Computed values

According to r²SCAN on HSE06 geometries, a nearest-neighbor Ge_{Al}–H_{i} pair in alpha-alumina (space group No. 167) (charge -1, spin 1/2, about C3 symmetry, nucleus: Al with 6 O at 1.90 to 1.93 Å, 2.99 Å from the atom with the most spin) (remark: the isotropic part lacks core polarization) has an isotropic hyperfine parameter a for ²⁷Al of -4.25 MHz and a b(²⁷Al) = (A∥ − A_iso)/2 of 0.71 MHz.